Computed values

cubic WGe (tungsten germanide) (P2₁3) was studied in PET-OMat-S (machine-learned potential), where its volume equals 15.7 Å³/atom. tetragonal zirconium(IV) oxide (100) (5.4 Å thick layer) was studied in PBE, where its ionization potential equals 4.95 eV. The (010) surface of BaSnS2 (P21/c) (18.1 Å film) was studied in r2SCAN, where its surface energy equals 0.25 J/m2. The (010) facet of orthorhombic Pb₂Si (lead silicide) (Imm2) (6.9 Å thick layer) was studied in MS2 (remark: doubtful: it includes the strain energy of another functional's geometry), where its surface energy equals 0.23 J/m2. Within HSEsol, trigonal GeSi₂ (112̄0) (P3m1) (5.8 Å slab, dangling bonds saturated with H) is found to have an ionization potential of 5.20 eV. Within PBE, the (110) surface of Co3Pd2 (I4/mmm) (7.4 Å film) (remark: doubtful: it includes the strain energy of another functional's geometry) is found to have a surface energy of 1.95 J/m2. Within PBEsol, As substituting for Sn (site 1 of 3) in Sn3Si5 (Pmm2) (1 in 12) is found to have a computed gap between filled and empty levels of 0.000 eV. The (100) surface of ZrTiO4 (C2/m) (10.3 Å film) was studied in PBE, where its ionization potential equals 5.99 eV. Within MACE-MPA-0 (machine-learned potential), monoclinic Cu₃In₂AlO₆ (copper indium aluminum oxide) (C2/m) is found to have a lowest optical phonon at the zone centre (negative if imaginary) of 76.09 cm⁻¹. Within r2SCAN, an aluminum substitutional on silicon (next to 4 Ni) in rhombohedral CoNiSi₄ (cobalt nickel silicide) (R3̄m) (dopant: Al, 12.5%) is found to have a density of states within about 0.4 eV of the Fermi level of 0.251 states/eV per atom. Within PBEsol, Ni2Cu3 (C2/m) is found to have a shortest distance between two atoms of 2.440 Å. rhombohedral ordered Si₀.₅Ge₂.₅N₄ (R3̄m) was studied in MACE-MPA-0 (machine-learned potential), where its bulk modulus equals 206 GPa. A two-dimensional structure of hexagonal NbSSe (P6₃mc) (3-layer-thick film) was studied in r2SCAN (remark: doubtful: it includes the strain energy of another functional's geometry), where its cleavage energy equals 0.01 J/m2. Within PW91, orthorhombic ordered Zr₀.₅Ti₀.₅Si (Pmn2₁) is found to have a density of states within about 0.2 eV of the Fermi level of 0.292 states/eV per atom. Within r2SCAN+D3(BJ), monoclinic HfTiSe₂Te₂ (Pm) is found to have a lattice constant a of 6.445 Å, a lattice constant b of 3.755 Å, a lattice constant c of 6.503 Å, a density of 6.748 g/cm³, a mean distance to the nearest neighbour of 2.653 Å and a β of the conventional cell of 90.04 °. trigonal Pb₃GeSn₂ (112̄0) (P3m1) (9.5 Å thick layer) was studied in WC (remark: doubtful), where its density of states within about 0.2 eV of the Fermi level equals 0.299 states/eV per atom. Within PBE, cubic ordered Mo₀.₂₅W₀.₇₅O₃ (Im3̄m) (remark: doubtful) is found to have an electron effective mass of 0.23 m_e. A neutral vacant silicon site (site 4 of 6) in monoclinic Ti₂TaNbSi₈ (titanium tantalum niobium silicide) (Cm) (24-atom supercell, referenced to the pure elements) was studied in PBEsol, where its formation energy equals 0.60 eV. Within PBE, the (001) facet of karrooite (magnesium dititanate) (Cmcm) (15.2 Å thick layer) is found to have an electron affinity of 3.94 eV. Within rev-vdW-DF2, a neutral sulfur antisite on the phosphorus site in monoclinic manganese thiophosphate (C2/m) (30-atom supercell, referenced to the pure elements) is found to have a formation energy of 1.96 eV. Within PBE+U, a hydrogen substitutional on oxygen in tetragonal K₂NiO₂ (potassium nickel oxide) (I4/mmm) (doped at 1 in 10, biaxially strained by -1% in the (001) plane) is found to have a computed gap between filled and empty levels of 1.069 eV. Within PET-OMat-S (machine-learned potential), tetragonal ordered Ga₀.₈Al₀.₂As (I4̄) (remark: without LO-TO splitting) is found to have a highest zone-center phonon of 334 cm-1. Within PBE, the (010) facet of orthorhombic PbHfS₃ (lead hafnium sulfide) (Pnma) (5.7 Å thick layer) is found to have a surface energy of 0.49 J/m2. Within PBEsol, a (101̄0)-cut slab of tantalum(III) nitride (t ≈ 8 Å, outermost Ta atoms replaced with W) is found to have a density of states within about 0.2 eV of the Fermi level of 0.752 states/eV per atom.